{"formula": "amorphous GaZnO_x (Ga/Zn = 1/2)", "case": "O atom (of a hydroxyl; neighbours Ga at 1.83 Å (which has 4 O), Zn at 1.98 Å (4 O); H at 1.002 Å; 1.0 Å from the defect) at an O vacancy holding two H (charge +2; as one H on metal and a hydroxyl; the missing O was bonded to 2 Ga and 1 Zn; nearest metals Ga at 1.9 Å, Ga at 1.9 Å, Ga at 2.9 Å, Zn at 3.0 Å and Zn at 3.3 Å)", "xc": "r2SCAN ΔSCF", "remark": "a learned potential made the glass; without the cell's charged background, about 0.2 eV higher per unit of positive charge", "O 1s binding energy relative to the average for oxygen in the defect-free film [eV]": 1.14}